Calculated properties

At the r2SCAN level, the (010) facet of Al4HfNi2Y (Amm2, orthorhombic) (6.1 Å film) shows a ⟨d_NN⟩ of 2.478 Å, a film thickness measured between the outermost atomic centers of 4.463 Å and a min. internuclear distance of 2.398 Å.

At the r2SCAN level, the (0001) surface of hcp Sn (P63/mmc) (16.0 Å film) shows a ⟨d_NN⟩ of 3.261 Å, a film thickness measured between the outermost atomic centers of 13.94 Å and a min. internuclear distance of 3.261 Å.

At the HSE06 level, the (010) facet of AuCl4K5 (C2/m, monoclinic) (6.7 Å film) shows a ⟨d_NN⟩ of 3.137 Å, a film thickness measured between the outermost atomic centers of 5.051 Å and a min. internuclear distance of 3.099 Å.

At the r2SCAN level, the (101) facet of AlPd3 (I4/mcm, tetragonal) (4.4 Å film) shows a ⟨d_NN⟩ of 2.483 Å, a film thickness measured between the outermost atomic centers of 2.328 Å and a min. internuclear distance of 2.472 Å.

At the r2SCAN level, the (100) surface of ZrNbNiSi2 (C2/m) (8.7 Å film) shows a ⟨d_NN⟩ of 2.445 Å, a film thickness measured between the outermost atomic centers of 7.825 Å and a min. internuclear distance of 2.250 Å.

At the r2SCAN level, the (10-10) facet of HfP2Sc (R-3m, rhombohedral) (6.4 Å film) shows a ⟨d_NN⟩ of 2.481 Å, a film thickness measured between the outermost atomic centers of 5.486 Å and a min. internuclear distance of 2.411 Å.

At the HSE06 level, the (010) facet of Cd2K2O4Sr (C2/m, monoclinic) (5.6 Å film) shows a ⟨d_NN⟩ of 2.214 Å, a film thickness measured between the outermost atomic centers of 3.765 Å and a min. internuclear distance of 1.987 Å.

According to PBEsol, a (010) slab of BBrMg2N2 (about 10 Å thick, with P for the outermost B) has a ⟨d_NN⟩ of 1.820 Å, a z_max − z_min of the atomic positions of 9.628 Å and a nearest-neighbour distance from a substitution site to the rest of the slab of 1.601 Å.